{"formula": "SiO₂(101) (α-cristobalite) with a surface hydroxyl density of 4.9 nm⁻² in the form of single silanols", "case": "etch step (*O)3SiF + HF(g) → (*O)2SiF2 + *OH (HF breaking the Si-O back bond), in-plane supercell area: 1.63 nm2", "xc": "ωB97M-V//r²SCAN+rVV10 with a CCSD(T) cluster correction", "remark": "r2SCAN+rVV10 missed its lab check on barriers", "activation energy E_a, referenced to the adsorbed state [eV]": 1.71, "relative energy of the transition state, with the separated reactants as zero [eV]": 1.11, "activation energy of the reverse reaction [eV]": 0.94}